Hf4TiN5 (R-3m); PET-OMat-S (machine-learned potential); bulk modulus 250 GPa
orthorhombic TiTaW2(010) slab (Cmm2), 6.8 Å thick film; LDA; mean distance to the nearest neighbour 2.682 Å; distance between the film's outermost nuclei 4.580 Å; shortest distance between two atoms 2.667 Å